DFT results

Within SevenNet-0 (machine-learned potential), the (11-20) face of PtNiCuAl2 in P3m1, no. 156 (film 8.1 angstroms in thickness) is found to have a specific surface energy of 1.3 J/m^2.
The (10-11) surface of corundum-type In2O3 in R-3c (9.2 Å film) was studied in PBE, where its specific surface energy equals 1.3 J/m^2.
The (11-20) face of PdSe in P63/mmc, no. 194 (film 3.9 angstroms in thickness) was studied in PET-OMAD-S (machine-learned potential), where its specific surface energy equals 0.6 J/m^2.
Within LAK, the (11-20) face of B2AsSb in P3m1, no. 156 (film 7.1 angstroms in thickness) (remark: doubtful: it includes the strain energy of another functional's geometry) is found to have a specific surface energy of 1.0 J/m^2.